Simulation summary

Ga3InSSe3 (Pm, #6), 2D sheet, 1-layer by HSE06+D3 (remark: doubtful) -> ionization energy 6.42 eV
As4BGa4Sb (R3m, #160), Vac_{As}⁰ defect (site 1 of 4), supercell size: 40 atoms by DFT-r2SCAN -> mean outward shift of the defect site's first shell of neighbours 0.665 Å, largest shift of a host atom 1.157 Å
PbSn4STe4 (I4/mmm) by DFT-r2SCAN -> lattice constant a 4.443 Å, lattice constant c 31.75 Å, density 6.489 g/cm³, mean distance to the nearest neighbour 3.088 Å, mean distance from S to its 6 nearest neighbours 3.079 Å
GeSb2Te4 (R3m), Hf substituting for Sb (site 2 of 2), 1 in 8 by DFT-HSE06 -> calculated widest gap near the Fermi level 0.470 eV, calculated gap between filled and empty levels 0.000 eV
Mn3Si (Pmmn, #59), (0 0 1) face, 4.2 Å thick by HISS (remark: doubtful: the cells may differ in a second way, such as a distortion that only some of them made, so their differences needn't come from the stated change) -> magnetic moment 2.81 μB per atom
Co2Mn3Ni5Pt2 (Pm, #6), Co_{Mn}⁰ defect (next to 4 Co, 4 Ni and 4 Pt), supercell size: 24 atoms by r2SCAN+rVV10 -> density of states within about 0.4 eV of the Fermi level 0.636 states/eV per atom, spin polarisation near the Fermi level -47.95 %, net spin moment of the cell 37.38 μB, largest spin moment on one atom 3.784 μB
CdPb3S6Sn2 (P-1, #2), Vac_{Pb}⁰ defect (site 2 of 2), 36-atom supercell, referenced to the pure elements by SG4 (remark: doubtful: it includes the strain energy of another functional's geometry) -> formation energy 1.14 eV
AlF5Mn (Cmcm, #63), Ga_{Al} defect, 1 of 6 replaced by r2SCAN+rVV10 -> net spin moment of the cell 30 μB, largest spin moment on one atom 4.361 μB